DFT (PBE) gives BaSnAs₂ (I4̄2d, No. 122) (spin-restricted) a cell volume per atom of 32.5 Å³ per atom.
r2SCAN meta-GGA gives ZrCCl₈ (P1̄, No. 2) a cell volume per atom of 30.2 Å³ per atom.
r2SCAN meta-GGA predicts that Ca₅Os₂H₁₂ (Cm, No. 8) has a cell volume per atom of 12.3 Å³ per atom.
DFT (PBE) gives Co₂Pd₂Au (C2/m, No. 12) a cell volume per atom of 14.3 Å³ per atom.